Simulation summary

silver niobium oxide [P4/mbm, no. 127]; MACE-MPA-0 (machine-learned potential); energy relative to the Pm-3m structure: -16.72 meV/atom
orthorhombic yttrium orthoaluminate; PBEsol; energy relative to the Pm-3m structure: -131.5 meV/atom
antimony [P6_3/mmc, no. 194]; PBE (remark: doubtful); energy relative to the Pm-3m structure: 221.2 meV/atom
rhodium germanide [F-43m, no. 216]; PBEsol (remark: doubtful: it includes the strain energy of another functional's geometry); energy relative to the Pm-3m structure: 403.7 meV/atom
cubic PTO [Pm-3m, no. 221], relaxed from Pmmm; SCAN (remark: doubtful: it includes the strain energy of another functional's geometry); energy relative to the Pm-3m structure: -0.01 meV/atom
cubic BTO [Pm-3m, no. 221], relaxed from Pmmm; rigid-ion Morse (force field); energy relative to the Pm-3m structure: 0.00 meV/atom
tetragonal SZO [I4/mcm, no. 140]; MACE-MPA-0 (machine-learned potential); energy relative to the Pm-3m structure: -42.87 meV/atom
SrTiO3 [R3m]; rigid-ion Morse (force field); energy relative to the Pm-3m structure: 0.00 meV/atom
lead metastannate [P4mm, no. 99]; HSE06 (remark: doubtful: it includes the strain energy of another functional's geometry); energy relative to the Pm-3m structure: -25.14 meV/atom
cubic PZO [Pm-3m, no. 221], relaxed from Pmmm; SevenNet-0 (machine-learned potential); energy relative to the Pm-3m structure: 0.00 meV/atom
perovskite barium tin oxide, P4mm starting geometry; PBE (remark: doubtful: it includes the strain energy of another functional's geometry); energy relative to the Pm-3m structure: -0.01 meV/atom
strontium stannate [Imma, no. 74]; PBEsol; energy relative to the Pm-3m structure: -42.94 meV/atom
body-centered cubic tin; r²SCAN (remark: doubtful); energy relative to the Pm-3m structure: 80.38 meV/atom